{"compound": "Si(100)-(2×1) slab fully Cl-capped at the dimers, one Cl per dimer atom", "system": "etch step (*Si)GeCl3 + Cl(g) → *Si• + GeCl4(g) (Cl• breaking the last Ge-Si back bond, from the Ge side; once the site has reacted with 2 Cl2; Ge in place of the reacting Si atom), simulation cell with a 1.18 nm² cross-section parallel to the surface", "method": "RPBE//r2SCAN+rVV10", "remark": "r2SCAN+rVV10 missed its lab check on barriers; a lower path may exist; includes the strain of a crowded layer; semilocal DFT tends to lower or remove radicals' barriers; without the halogen atom's spin-orbit coupling", "ETS − E_separated reactants [eV]": 0.33}